First-principles data

Calculations on rhombohedral Li₂MgMnBr₆ [R3, No. 146] with r2SCAN+U yield a me* (DOS) of 2.8 m_0, a NC (300 K) of 1.2e+20 cm⁻³, a separation between the lowest conduction band and the next one of the same spin of 0.03 eV, a hole effective mass of 7.6 m_0, a density-of-states mass md* for holes of 12 m_0 and an effective density of states in the valence band at 300 K of 1e+21 cm⁻³.
With r2SCAN+rVV10, we obtain for monoclinic C₄H₄BrN₂NaO₃ [C2/c, No. 15] an electron occupation of the 1s subshell per hydrogen atom of 0.6, a H 1s-band center vs. VBM (occupied states) of -6.53 eV, an electron occupation of the 4p subshell per bromine atom of 5.7 and a Br 4p-band center vs. VBM (occupied states) of -0.49 eV.
With DFT (r2SCAN), we obtain for tetragonal La₂Rh₄Ge₃Si [P4̄m2, No. 115] (remark: metallic, and in good metals electrons carry most of the heat) a Pugh ratio (K/G) of 2.90, a longitudinal speed of sound of 4.95 km s⁻¹, a transverse elastic wave velocity vt of 2.41 km s⁻¹, a Debye velocity of 2.70 km s⁻¹, a Debye temperature θD of 305 K and a κ_min of 0.78 W/mK.
Calculations on Cr2MnCo [P4mm] with DFT (r2SCAN) yield a magnetization M of 1.0 Bohr magnetons per atom.
Calculations on monoclinic CuAuSeS₃ [P2₁/m, No. 11] with DFT (r2SCAN) yield a mean atoms-in-molecules (AIM) basin volume for Cu of 14.1 Å^3, a mean atoms-in-molecules (AIM) basin volume for Au of 20.9 Å^3, a mean atoms-in-molecules (AIM) basin volume for Se of 24.5 Å^3 and a mean atoms-in-molecules (AIM) basin volume for S of 21.3 Å^3.
Calculations on trigonal WMoTe₃Se [P3m1, No. 156] with r2SCAN+rVV10 yield an effective hole mass parallel to the ab plane of 0.51 m_0.
Calculations on monoclinic Rb₂IrCl₄F₂ [C2/m, No. 12] with r2SCAN+rVV10 yield a magnetization M of 0.1 Bohr magnetons per atom.
Calculations on cubic K₄ZnPu₃O₁₂ [Im3̄m, No. 229] with r2SCAN+U yield a size of the Zn NMR quadrupolar coupling CQ of 4.26 MHz and a highest zero-field quadrupole resonance frequency of the Zn nuclei of 1.28 MHz.
With DFT (r2SCAN), we obtain for hexagonal Sc₇Rh₃ [P6₃mc, No. 186] a mean atoms-in-molecules (AIM) basin volume for Sc of 14.9 Å^3 and a mean atoms-in-molecules (AIM) basin volume for Rh of 34.4 Å^3.
With hybrid DFT (HSE06), we obtain for CaPbIn2O6 [R3] a calculated electronic band gap of 2.4 eV.
Calculations on monoclinic CaSiF₆·2H₂O [P2₁/c, No. 14] with DFT (r2SCAN) yield an elastic modulus c46 of 2.4 GPa.
With DFT (r2SCAN), we obtain for orthorhombic Y₂Pt₃Si₂ [Pbam, No. 55] an yttrium 4d density of states at the Fermi energy per eV per yttrium atom of 0.29, a platinum 5d density of states at the Fermi energy per eV per platinum atom of 0.13 and a silicon 3p density of states at the Fermi energy per eV per silicon atom of 0.20.
With DFT (r2SCAN), we obtain for KPO2NH [R-3] an elastic modulus c11 of 62.0 GPa, an elastic modulus c12 of 21.8 GPa, an elastic modulus c13 of 21.3 GPa, an elastic modulus c33 of 68.0 GPa, an elastic modulus c44 of 17.8 GPa and an elastic modulus c14 of 1.6 GPa.
With DFT (r2SCAN), we obtain for monoclinic La₈CoRh₂Pt [P2/m, No. 10] a Co local moment of 0.16 μ_B.
With DFT (r2SCAN), we obtain for tetragonal Sm₃Si₆N₁₁ [P4bm, No. 100] an elastic modulus c11 of 297 GPa, an elastic modulus c12 of 136 GPa, an elastic modulus c13 of 65.3 GPa, an elastic modulus c33 of 311 GPa, an elastic modulus c44 of 94.8 GPa and an elastic modulus c66 of 146 GPa.
Calculations on trigonal TaV₃Ga₂C₂ [P3m1, No. 156] with DFT (r2SCAN) yield an elastic modulus c11 of 343 GPa, an elastic modulus c12 of 93.9 GPa, an elastic modulus c13 of 131 GPa, an elastic modulus c33 of 318 GPa, an elastic modulus c44 of 150 GPa and an elastic modulus c14 of -3.7 GPa.
With DFT (r2SCAN), we obtain for tetragonal Ca₆GaAl [I4/mmm, No. 139] a reflectivity at 450 nm of 43 %, a reflectivity at 550 nm of 65 %, a reflectivity at 633 nm of 73 % and a reflectivity at 650 nm of 74 %.
Calculations on trigonal Nb₃CrGa₂C₂ [P3m1, No. 156] with DFT (r2SCAN) yield a volume scaling exponent of the magnetic moment of 1.17 and a B of 174 GPa.
With DFT (r2SCAN), we obtain for orthorhombic Mg₅RhAu₆ [Immm, No. 71] (remark: metallic, and in good metals electrons carry most of the heat) a Pugh ratio (K/G) of 4.25, a longitudinal speed of sound of 3.50 km s⁻¹, a transverse elastic wave velocity vt of 1.48 km s⁻¹, a Debye velocity of 1.67 km s⁻¹, a Debye temperature θD of 194 K and a κ_min of 0.54 W/mK.
With DFT (r2SCAN), we obtain for orthorhombic ScMgPt [Pnma, No. 62] a hyperbolic spectral bandwidth Δ(ħω) of 0.00 eV and an interband ε2 averaged over 800–2500 nm of 44.
Calculations on orthorhombic Ca₄In₃Ge [Pmm2, No. 25] with DFT (r2SCAN) yield a dNN(In–Ge) of 2.82 angstrom, a distance between nearest indium atoms of 2.92 angstrom, a dNN(Ca–Ge) of 3.14 angstrom and a dNN(Ca–In) of 3.25 angstrom.
Calculations on orthorhombic FrVTeO₆ [Imma, No. 74] with DFT (r2SCAN) yield a conduction-band effective mass of 2.70 m_0.
With DFT (r2SCAN), we obtain for Ba2DyNpO6 [C2/m] a formation energy of -3.5 eV per atom.
With DFT (r2SCAN), we obtain for monoclinic RbNiVS₃ [P2₁/m, No. 11] a μ0M of 0.023 T and a degree of spin polarisation at the Fermi energy of 74 %.